Compound	Case	Method	Remark	Surface energy [J/m²]
(011) face of HfO₂ in the monoclinic P21/c phase	with water at a chemical potential of -1.5 eV from a free molecule's energy at 0 K, lowest termination found	r2SCAN+rVV10	this method missed its lab check	1.57
polar orthorhombic ZrO₂ (Pca2_1) (110) surface	polar axis c, with water at a chemical potential of -1.5 eV from a free molecule's energy at 0 K, lowest termination found	r2SCAN+rVV10	this method missed its lab check	1.49